Computed values

Formula; Method; Remark; Base-10 logarithm of the limiting high-pressure rate constant k∞ in cm³ molecule⁻¹ s⁻¹ at 100 °C; Base-10 logarithm of the limiting high-pressure rate constant k∞ in cm³ molecule⁻¹ s⁻¹ at 200 °C; Base-10 logarithm of the limiting high-pressure rate constant k∞ in cm³ molecule⁻¹ s⁻¹ at 300 °C; Base-10 logarithm of the limiting high-pressure rate constant k∞ in cm³ molecule⁻¹ s⁻¹ at 400 °C
the gas-phase ligand exchange ReF6 + BCl3 → ReClF5 + BCl2F; transition-state theory with Eckart tunneling on ωB97M-V//ωB97X-D3(BJ); "not checked against measurements; strong spin-orbit coupling is left out"; -26.2; -23.8; -22.2; -21.0
gas-phase abstraction Ti(N(CH3)2)2Cl2 + H → Ti(CH3NCH2)(N(CH3)2)Cl2 + H2; transition-state theory with Eckart tunneling on PW6B95-D3(BJ)//ωB97X-D3(BJ); not checked against measurements; -11.9; -11.7; -11.6; -11.4
the gas-phase protolysis TaCl5 + PH3 → Ta(PH2)Cl4 + HCl; transition-state theory with Eckart tunneling on PBE0-D3(BJ)//ωB97X-D3(BJ); the same calculation in ωB97M-V missed its lab check on rates; -24.4; -22.1; -20.5; -19.3
the gas-phase protolysis RuF5 + HBr → RuBrF4 + HF; transition-state theory with Eckart tunneling on PBE0-D3(BJ)//ωB97X-D3(BJ); "the same calculation in ωB97M-V missed its lab check on rates; in ωB97M-V at 300 °C it's limited by collisions, so only an upper bound; overstated, as the saddle lies below the reactants"; -9.5; -9.5; -9.5; -9.5
the gas-phase protolysis MoOF4 + (CH3)2NNH2 → MoO(CH3N(CH3)NH)F3 + HF; transition-state theory with Eckart tunneling on PW6B95-D3(BJ)//ωB97X-D3(BJ); "the same calculation in ωB97M-V missed its lab check on rates; overstated, as the saddle lies below the reactants"; -12.0; -12.8; -13.2; -13.5
gas-phase proton-transfer reaction SiH2Cl2 + HBr → SiH2BrCl + HCl; transition-state theory with Eckart tunneling on PBE0-D3(BJ)//ωB97X-D3(BJ); the same calculation in ωB97M-V missed its lab check on rates; -31.2; -27.3; -24.7; -22.9
the gas-phase protolysis Pt(CH3)Cp(OH)2 + H2O → PtCp(OH)3 + CH4; transition-state theory with Eckart tunneling on PBE0-D3(BJ)//ωB97X-D3(BJ); the same calculation in ωB97M-V missed its lab check on rates; -40.2; -34.8; -31.2; -28.6
the gas-phase ligand exchange SiHCl2CH3 + Al(CH3)3 → SiHCl(CH3)2 + Al(CH3)2Cl; transition-state theory with Eckart tunneling on PW6B95-D3(BJ)//ωB97X-D3(BJ); not checked against measurements; -24.7; -22.8; -21.5; -20.5